{"compound": "surface obtained by adding 2.5 F atoms per nm² to bare Mo(100)", "system": "recoil ejection of MoF from the surface, kick along the outward normal to the group MoF as a whole with ligands that it shared with its neighbours, which has 9 Mo-Mo and 1 F-Mo bonds to the surface and whose Mo lies 1.67 Å below the highest atom, 0.79 nm² cell at 0 K", "method": "r²SCAN", "mean length of the Mo-Mo bonds anchoring it to the surface, before the kick [Å]": 2.94, "bond length d_F–Mo to the substrate before the impulse [Å]": 2.15, "Mo-F bond length within the group before the kick [Å]": 2.13, "Σq_Bader of the group before the kick [e]": -0.43, "pre-recoil Bader charge Q_B of the Mo that receives the kick [e]": 0.26, "mean Bader charge on the bonded Mo neighbors before the kick [e]": 0.06}